DFT results

HSE06 on r2SCAN geometries run on amorphous ternary oxide containing gallium and zinc in a mole ratio of 1 to 5, O atom (bonded to 4 Zn; 3.85 Å from the defect) at interstitial H (charge -1; as H on metal; nearest metals Zn at 1.6 Å, Zn at 1.7 Å, Zn at 2.7 Å, Zn at 2.9 Å and Zn at 3.0 Å) (remark: such values missed their lab check; a learned potential made the glass; usually not the lowest form at this charge; includes a lasting rearrangement of the glass) finished: ¹⁷O C_Q = -2.86 MHz
LAK on r2SCAN geometries run on amorphous In-Ga-Zn oxide (In:Ga:Zn = 3:1:1), O atom (bonded to 3 In and 1 Zn; 2.95 Å from the defect) at interstitial H (charge -1; as a hydroxyl; nearest metals Zn at 2.5 Å, Ga at 2.7 Å, In at 2.7 Å, Zn at 2.7 Å and In at 2.9 Å) (remark: such values missed their lab check; a learned potential made the glass; it may ionize in a larger cell; metals trap two of the electrons, and in HSE06 such forms are almost never as stable as charge +1) finished: ¹⁷O C_Q = -2.10 MHz
LAK on r2SCAN geometries run on amorphous In-Ga-Zn-O (In:Ga:Zn = 2:1:3), O atom (bonded to 2 In and 2 Zn; 3.72 Å from the defect) at an O vacancy holding one H (charge -1; as H on metal; the missing O was bonded to 1 In and 3 Zn; nearest metals Zn at 2.0 Å, Zn at 2.2 Å, In at 2.2 Å, Zn at 2.4 Å and Zn at 3.2 Å) (remark: such values missed their lab check; a learned potential made the glass; it may ionize in a larger cell; metals trap two of the electrons, and in HSE06 such forms are almost never as stable as charge +1) finished: ¹⁷O C_Q = 1.86 MHz
r2SCAN with semicore states run on amorphous ternary oxide containing indium and gallium in a mole ratio of 2 to 1, O atom (bonded to 3 In at 2.09 to 2.15 Å), defect-free, quenched sample 6 (remark: such values missed their lab check; a learned potential made the glass) finished: ¹⁷O C_Q = 4.41 MHz
HSE06 on r2SCAN geometries run on amorphous In-Ga-Zn-O (In:Ga:Zn = 1:3:2), O atom (bonded to 1 In and 3 Zn; 3.84 Å from the defect) at interstitial H (charge -1; as a hydroxyl; nearest metals Ga at 2.3 Å, Zn at 2.5 Å, Zn at 3.0 Å, In at 3.2 Å and Zn at 3.4 Å) (remark: such values missed their lab check; a learned potential made the glass; metals trap two of the electrons, and in HSE06 such forms are almost never as stable as charge +1) finished: ¹⁷O C_Q = -2.20 MHz
LAK on r2SCAN geometries run on non-crystalline Ga2O3, O atom (bonded to 3 Ga at 1.84 to 1.96 Å) (the lower in coupling of 2 such), defect-free, quenched sample 6 (remark: such values missed their lab check; a learned potential made the glass) finished: ¹⁷O C_Q = 5.53 MHz
LAK on r2SCAN geometries run on amorphous ternary oxide containing indium and zinc in a mole ratio of 1 to 3, O atom (bonded to 1 In and 3 Zn; 3.23 Å from the defect) at an O vacancy (charge 0; the missing O was bonded to 2 In and 1 Zn; nearest metals In at 2.0 Å, In at 2.1 Å, Zn at 2.6 Å, Zn at 2.8 Å and Zn at 3.4 Å) (remark: such values missed their lab check; a learned potential made the glass; it may ionize in a larger cell) finished: ¹⁷O C_Q = 1.93 MHz
r²SCAN run on amorphous Ga-Zn oxide (Ga:Zn = 2:1), O atom (bonded to 3 Ga and 1 Zn; to 2 Ga and 1 Zn without the defect; 2.67 Å from the defect) at an O vacancy with one H 2.2 Å away (charge -1; as H on metal; the missing O was bonded to 2 Ga and 1 Zn; the metals nearest to the vacant site are Ga at 1.2 Å, Zn at 1.9 Å, Ga at 2.4 Å, Ga at 2.7 Å and Zn at 3.1 Å) (remark: such values missed their lab check; a learned potential made the glass; metals trap two of the electrons) finished: ¹⁷O C_Q = 2.36 MHz, asymmetry parameter of the nuclear quadrupole interaction = 0.62